Calculated properties

the reaction Si2H6* + Cl* → SiH3SiH2* + HCl* on Si-terminated NiSi2(111) precovered with 8.7 Cl per nm², 1.15 nm² cell | rev-vdW-DF2 (remark: the barrier may be too high, as the path starts above the reactants' lowest state; the surface itself rearranges; the layer rearranges into a higher form than its reference, and a lower one may exist; a lower path, on which other bonds change too, may exist) | silicon-hydrogen distance in the activated complex (bond being broken): 1.92 Å | H-Cl bond length in the transition state (forming bond): 1.45 Å | ν‡ (magnitude of the imaginary frequency, fixed slab): 197 cm^-1 | net Bader charge of the adsorbate at the transition state: -0.05 e | zero-point energy correction to the forward activation energy: -0.06 eV
amorphous In-Ga-Zn oxide (In:Ga:Zn = 1:1:2), O atom (bonded to 1 Ga and 3 Zn; 3.17 Å from the defect) at an O vacancy (charge +2; the missing O was bonded to 1 Ga and 3 Zn; nearest metals Zn at 2.1 Å, Zn at 2.3 Å, Ga at 2.9 Å, Zn at 2.9 Å and Zn at 3.4 Å) | r²SCAN (remark: not checked against measurements; a learned potential made the glass; without the cell's charged background, about 0.2 eV higher per unit of positive charge; with the core hole its sign may differ) | initial-state chemical shift of the O 1s binding energy from its mean in the defect-free film: 0.40 eV | O 1s binding energy shift in the initial-state approximation, relative to the same atom without the defect: -0.13 eV
amorphous 10:1:1 indium-gallium-zinc oxide, O atom (bonded to 3 In and 1 Ga; 3.39 Å from the defect) at an O vacancy holding one H (charge -1; as H on metal; the missing O was bonded to 4 In; nearest metals In at 2.0 Å, In at 2.0 Å, In at 2.5 Å, In at 2.5 Å and Zn at 3.4 Å) | HSE06 on r2SCAN geometries (remark: such values missed their lab check; a learned potential made the glass; it may ionize in a larger cell; metals trap two of the electrons, and in HSE06 such forms are almost never as stable as charge +1) | ¹⁷O quadrupole coupling constant (C_Q): 1.97 MHz
monoclinic HfO2, tantalum–zirconium complex (Ta_{Hf}–Zr_{Hf}), charge 0, spin 1/2, about C1 symmetry, nucleus: Zr with 7 O at 2.04 to 2.28 Å, part of the defect, 3.4 Å from the atom with the most spin | PBEsol on HSE06 geometries (remark: not checked against measurements) | quadrupole interaction constant eQV_zz/h for zirconium-91: -19.1 MHz
gaseous SeCl(OEt), name: chloro(ethoxo)selenium | binary-encounter-Bethe (BEB) theory on G0W0 levels//ωB97X-D3(BJ) (remark: not checked against measurements) | electron energy at the peak of the ionisation cross section: 72 eV
aqueous conversion of [CrO2(C2O4)(H2O)] (distorted trigonal bipyramidal, singlet, ligand bound by 2 carboxyl O) to [CrO2(C2HO4)(OH)(H2O)] (octahedral, singlet, ligand bound by 2 carboxyl O, protonated at carboxyl O), balanced by liquid water; ligand, in any protonation state: oxalate | r2SCAN-D4/SMD//B3LYP-D4 with no outer waters (remark: not checked against measurements) | standard Gibbs energy difference (products − reactants) at 25 °C: 16.4 kJ/mol
reaction Ir(C2H4)2(Cp)* → Ir(C2H4)(Cp)* + C2H4* on Ir(111) precovered with 1.9 (Cp) per nm², 1.61 nm² cell | RPBE//rev-vdW-DF2 (remark: the layer has a lower arrangement that the search missed; the barrier may be too high, as the path starts above the reactants' lowest state) | TS energy vs. gas-phase reactant: 2.63 eV
zinc-blende AlAs in F-43m, Re on Al's site, with the pure elements as reservoirs | r2SCAN with HSE06 band edges (remark: not checked against measurements) | defect formation enthalpy with the Fermi energy at midgap: 3.98 eV | q minimizing the formation energy E_f(q) at EF = Eg/2 above the VBM: 0.00 e